First-principles data

orthorhombic perovskite sodium tantalum oxide (Pnma)
functional: PBEsol
relative energy E_rel (reference: Fd-3m structure): -98.60 meV per atom